## ordered CuInSe$_{1.75}$S$_{0.25}$ (Imm2), uniaxial strain ε = -2.4% along [010]
r2SCAN results
d$_{max}$ from In to its first coordination shell: 2.615 Å
average strain perpendicular to the loading direction: 0.776 %

## Ga$_{2}$InLaPd (Imm2)
r2SCAN results
d$_{max}$ from In to its first coordination shell: 2.762 Å

## ordered CuInS$_{1.5}$Te$_{0.5}$ (C2), pressurized to 2 GPa
HSE06 results
d$_{max}$ from In to its first coordination shell: 2.726 Å
volume change: -3.331 %

## indium monosulfide (Pnnm), uniaxial strain ε = +3% along [100]
HSE06 results
d$_{max}$ from In to its first coordination shell: 2.806 Å
average strain perpendicular to the loading direction: -0.421 %

## In$_{2}$NZn (Cmcm)
r2SCAN results
d$_{max}$ from In to its first coordination shell: 2.704 Å

## Ti5In (Cmmm), -0.75% uniaxial strain along [010]
r2SCAN results
d$_{max}$ from In to its first coordination shell: 2.979 Å

## ordered In$_{0.2}$Ga$_{0.6}$Al$_{0.2}$Sb (Cm), uniaxial strain ε = -1.5% along [1$\bar{1}$00]
r2SCAN results
d$_{max}$ from In to its first coordination shell: 2.823 Å
average strain perpendicular to the loading direction: 0.362 %

## InIrO$_{6}$Sr$_{2}$ (C2/m), +1.5% (001) biaxial strain
r2SCAN results
d$_{max}$ from In to its first coordination shell: 2.150 Å
strain component in the direction normal to (001): -1.634 %

## In$_{2}$Se$_{5}$ (Cc), uniaxial strain ε = -3% along [100]
r²SCAN+D3(BJ) results
d$_{max}$ from In to its first coordination shell: 2.736 Å
average strain perpendicular to the loading direction: 0.747 %

## In3Al2N4As (Imm2), -0.8% biaxial strain in the (001) plane
r2SCAN results
d$_{max}$ from In to its first coordination shell: 2.200 Å
strain component in the direction normal to (001): 0.995 %

## Fe$_{3}$In$_{4}$ (C2/m), pressurized to 4 GPa
PBEsol results
d$_{max}$ from In to its first coordination shell: 2.826 Å
volume change: -4.826 %

## In$_{2}$Ni$_{5}$ (Cccm), -1.5% (001) biaxial strain
r2SCAN results
d$_{max}$ from In to its first coordination shell: 2.729 Å
strain component in the direction normal to (001): 1.621 %

## ordered RhAl$_{1.5}$In$_{1.5}$ (Pmc2$_{1}$)
r2SCAN results
d$_{max}$ from In to its first coordination shell: 3.471 Å

## ordered CuIn$_{0.25}$Ga$_{0.25}$Al$_{0.5}$S$_{2}$ (Amm2), uniaxial strain ε = +1% along [100]
r2SCAN results
d$_{max}$ from In to its first coordination shell: 2.469 Å
average strain perpendicular to the loading direction: -0.314 %

## Sc8AlInBi2N4 (Imm2)
r2SCAN results
d$_{max}$ from In to its first coordination shell: 3.338 Å

## GaInO$_{3}$ (Cmc2$_{1}$), +1% (010) biaxial strain
HSE06+D3 results
d$_{max}$ from In to its first coordination shell: 2.257 Å
strain component in the direction normal to (010): -0.798 %